Simulation summary

Compound & Symmetry & Case & Functional & Result \\
\hline
ordered Ta$_{0.5}$Nb$_{0.5}$Mo$_3$ & P4/mmm, #123 & +2% (100) biaxial strain, out-of-plane dimension fixed & r2SCAN & density of states within about 0.2 eV of the Fermi level 0.478 states/eV per atom; energy relative to the unstrained cell 21.83 meV/atom; mean in-plane stress, positive in tension 10.38 GPa \\
Au$_2$B & P6$_3$/mmc, #194 & constrained to the Pt$_2$B lattice & optPBE-vdW & density of states within about 0.2 eV of the Fermi level 0.320 states/eV per atom \\
Ga$_2$Mn$_2$YC & P4/mmm, #123 & - & PBEsol+SOC & density of states within about 0.2 eV of the Fermi level 0.633 states/eV per atom; largest spin moment on one atom 1.184 μB; largest orbital moment on one atom, in size 0.013 μB \\
YMg$_6$Sr & P4/mmm, #123 & - & r²SCAN+SOC & density of states within about 0.2 eV of the Fermi level 0.743 states/eV per atom \\
TaHf$_2$N$_3$ & Immm, #71 & - & HSE03+SOC & density of states within about 0.2 eV of the Fermi level 0.275 states/eV per atom \\
Nb$_5$Hf & Cmmm, #65 & constrained to the TaNb$_5$ lattice & PBEsol & density of states within about 0.2 eV of the Fermi level 1.495 states/eV per atom \\
NbYSi & P4/nmm, #129 & - & HSE06 & density of states within about 0.2 eV of the Fermi level 0.889 states/eV per atom \\
Ru$_2$HfSi$_2$ & I4/mmm, #139 & - & PBEsol & density of states within about 0.2 eV of the Fermi level 0.363 states/eV per atom; shear modulus (Hill average) 83.48 GPa; Young's modulus (Hill average) 221.2 GPa; elastic constant C11 313.1 GPa; elastic constant C12 166.7 GPa; elastic constant C13 148.4 GPa \\
MoTiNb$_2$ & Cmm2, #35 & - & SCAN & density of states within about 0.2 eV of the Fermi level 1.259 states/eV per atom; mean Fermi velocity 3.521 10⁵ m/s \\
GeSi5C2 & Pmm2 & +1.2% uniaxial strain along [100] & AM05 & density of states within about 0.2 eV of the Fermi level 0.131 states/eV per atom; energy relative to the unstrained cell 0.525 meV/atom; uniaxial stress, positive in tension 0.618 GPa \\
InRu$_2$Zr & Fm$\bar{3}$m, #225 & - & HSE06 & density of states within about 0.2 eV of the Fermi level 0.672 states/eV per atom; mean Fermi velocity 4.219 10⁵ m/s \\
Cu$_3$AuMg$_4$ & P4/mmm, #123 & - & r2SCAN & density of states within about 0.2 eV of the Fermi level 0.277 states/eV per atom \\